First-principles data

We ran BEEF-vdW on the (110) surface plane of TiRuFeAl (#216) (6.3 Å film) and found that its work function is 4.7 eV.
When a (11-20) film of BaSrPtSi (about 11 Å thick (on the ordered crystal's own axes), with K for the outermost Ba) is calculated with HISS+SOC, the work function is 2.6 eV.
We ran HSE03 on the (110) surface plane of Hf5Te4 (#87) (15.0 Å film) and found that its work function is 3.5 eV.
We ran PBEsol on the (010) surface plane of Hf2ZrCoCu2Al3 (#38) (5.6 Å film) and found that its work function is 3.5 eV.
When the (11-20) surface of SrAl2 (P6/mmm) (13.9 Å film) is calculated with LDA, the work function is 3.9 eV.
When the (010) surface plane of MgAu3Zn4 (#12) (9.1 Å film) is calculated with PBEsol, the work function is 4.3 eV.
When the (100) surface plane of TaGa2Al (#139) (15.2 Å film) is calculated with r2SCAN+SOC, the work function is 4.3 eV.
When the (100) surface plane of MgTi2Ga2 (#127) (3.5 Å film) is calculated with PBEsol, the work function is 4.2 eV.
When a (101) slab of Pd2AgCu3 (about 8 Å thick ({310} on the underlying cubic axes), with Ni for the outermost Cu) is calculated with HISS, the work function is 4.3 eV.
When the (110) surface of Pd2AgSb (Fm-3m) (4.6 Å film) is calculated with PBEsol, the work function is 4.5 eV.
When the (10-10) surface plane of Li3CeSb2 (#164) (3.9 Å film) is calculated with PBEsol+SOC, the work function is 3.2 eV.
We ran r2SCAN on the (001) surface plane of BaPdGe (#198) (13.5 Å film) and found that its work function is 3.0 eV.